Computed values

monoclinic Co2Pt2Ni3(100) surface in No. 12, slab thickness = 4.0 Å by HSE06 (remark: doubtful: the cells may be in different spin or electronic states, so their differences needn't come from the stated change) -> maximum site-projected spin moment 2.384 Bohr magnetons
trigonal CrSCl in No. 156 by LDA -> maximum site-projected spin moment 2.713 Bohr magnetons, magnetocrystalline anisotropy energy (positive for an easy axis) 0.025 meV atom⁻¹, K_u 0.219 MJ/m³, orbital contribution to the magnetic moment of the most magnetic element -0.014 Bohr magnetons
monoclinic Y2V2O7 in No. 12 by TASK -> maximum site-projected spin moment 1.107 Bohr magnetons
orthorhombic K2Pd2CoS4 in No. 69 by HSE06 -> maximum site-projected spin moment 1.086 Bohr magnetons